First-principles data

[r²SCAN] rhombohedral MnCr2GeS6 [R3, rhombohedral], R3-type order, 100% pairs of dissimilar atoms: V/N = 17.9 Å^3/atom
[RPA@r²SCAN] monoclinic TaNbCN [P21/m, monoclinic]: ΔE relative to the C2/m configuration = -4.638 meV per atom
[GGA-PBEsol] monoclinic Sc2TaC2 [C2/c, monoclinic], -3% (001) biaxial strain: average DOS within approximately ±0.2 eV of the Fermi level = 0.392 states/eV per atom, ΔE vs. the undeformed cell = 28.30 meV per atom, mean in-plane stress (negative in compression) = -11.20 GPa
[HSE] cubic RaCaScNbO6 [F-43m, cubic]: formation energy per atom = -3.16 eV atom⁻¹
[rVV10] triclinic C18H4Cl4N4S4 [P-1, triclinic], under an applied pressure of 1.5 GPa: calculated minimum direct energy gap = 1.141 eV
[PBEsol+DMFT] orthorhombic AgFe2SbTe4 [Aem2, orthorhombic], +1.2% (001) biaxial strain: highest long-lived on-site d-electron moment in the paramagnetic (PM) phase = 2.577 μB, largest instantaneous d-electron local moment = 2.742 μB
[MACE-MPA-0 (machine-learned potential)] tetragonal Pt3Ge [I4/mcm, tetragonal], under an applied pressure of 6 GPa: V/N = 15.1 Å^3/atom
[OFR2] triclinic Sc2Al3SiGe [P1, triclinic]: average DOS within approximately ±0.4 eV of the Fermi level = 0.305 states/eV per atom
[GGA-PBEsol] Co9ZnGa2 [P4/mmm], at 8 GPa: total magnetic moment per atom = 1.02 μB/atom
[GFN1-xTB (tight binding)] trigonal GeC [P3m1, trigonal]: electron effective mass = 0.35 m_0
[MACE-MPA-0 (machine-learned potential)] triclinic Cd2Zn2Hg2S3Se3 [P1, triclinic], P1-type order, 50% pairs of dissimilar atoms: formation energy per atom = -0.50 eV atom⁻¹
[GGA-PBEsol] rhombohedral AgPO3 [R-3, rhombohedral], with the lattice vectors of AgVO3: calculated bandgap energy = 0.23 eV